DFT results

Compound, Symmetry, Case, Functional, Remark, Isotropic hyperfine parameter a(⁶⁹Ga) [MHz], Axial hyperfine coupling constant b of ⁶⁹Ga (with A∥ = a + 2b) [MHz]
wurtzite GaN, P6_3mc, "vacancy on the gallium sublattice paired with a fluorine interstitial (V_Ga–F_i), charge +1, spin 3/2, about C3v symmetry, nucleus: Ga with 4 N at 1.92 to 1.94 Å, 1.92 Å from the atom with the most spin, mean of 6 alike", hybrid DFT (HSE06), a state with opposed spins is lower; the ground state is unsure; the isotropic part lacks core polarization, -35.2, 0.37